We ran DFT (r2SCAN) on Sc6PtSe5 [No. 12] and found that its bulk modulus is 71 GPa.
When Cu3LaSi [No. 107] is calculated with DFT (r2SCAN), the bulk modulus is 104 GPa.
We ran r2SCAN+U on Cr2P4O13 [P21/c] and found that its bulk modulus is 70 GPa.
We ran DFT (r2SCAN) on Zn8IrNi2 [No. 12] and found that its bulk modulus is 138 GPa.